DFT results

Crystal; Case; Functional; Remark; Energy of the Γ valley above the CBM (undoped) [eV]; Γ-valley energy relative to the conduction band edge (doped minus undoped) [eV]; Undoped-host conduction valley offset from the CBM at 0.81 along Γ→X [eV]; Δ-valley shift with respect to the CB edge due to doping (valley at 0.81 of Γ→X) [eV]
Fd-3m Ge_(1−x)Ti_x with x = 1.56% (6.8×10²⁰ substitutional Ti atoms per cm³); periodic array of neutral dopants, at the undoped r2SCAN lattice, no spin-orbit coupling, conduction band edge taken at L; LAK on r2SCAN geometries; not checked against measurements; 0.032; -0.001; 0.301; 0.170
Fd-3m Ge_(1−x)Mn_x with x = 1.56% (6.8×10²⁰ substitutional Mn atoms per cm³); periodic array of neutral dopants, at the undoped r2SCAN lattice, no spin-orbit coupling, conduction band edge taken at L; HSE06 on r2SCAN geometries; "not checked against measurements; its carriers are neither clearly free nor bound"; -0.043; 0.019; 0.323; -0.038